crystal  space group  case  theory  average nearest-neighbour interatomic distance [Å]  smallest first-neighbour distance of francium [Å]  longest Fr bond length in the first coordination shell [Å]
MnKFrF5  Pmmm  shear strain of +1.8% between the [001] and [100] directions  HSE06  2.185  3.180  3.346